Q: What does DFT-PBEsol give for the (001) surface of SiGe [P4122] (12.5 Å film, hydrogen-capped)?
A: The IP is 4.75 eV.

Task: estimate the TPSS result for GaAlNi2Mn2Nb2 [P-4m2].
Answer: density of states within about 0.4 eV of the Fermi energy 0.817 states/eV per atom